{"compound": "Ta3NbTi2C6", "space_group": "Pm", "system": "neutral N interstitial, 24-atom cell", "method": "DFT (PBE)", "D(E) averaged from about 0.4 eV below to about 0.4 eV above E_F [states/eV per atom]": 0.303}
{"compound": "monoclinic Bi2 Sb2 Se3 Te3", "space_group": "Cm, No. 8", "system": "Pb-for-Bi substitution (Pb_Bi) (next to 6 Se), 1 of 6 replaced", "method": "PBEsol+D3", "remark": "doubtful: it includes the strain energy of another functional's geometry", "ΔE_sub [eV]": 0.0}
{"compound": "monoclinic Ge1 O8 Si1 Sn2", "space_group": "C2/m, No. 12", "system": "neutral Ge-on-Sn antisite (Ge_Sn), supercell of 36 atoms", "method": "DFT (r2SCAN)", "calculated widest band gap in the vicinity of the Fermi level [eV]": 2.275, "calculated energy of the lowest unoccupied state relative to the highest occupied state [eV]": 2.275}
{"compound": "LiBe2PbGe", "space_group": "P4/nmm", "system": "As substituting for Ge, 1 in 6", "method": "WC", "remark": "doubtful: it includes the strain energy of another functional's geometry", "ΔE_sub [eV]": 0.0}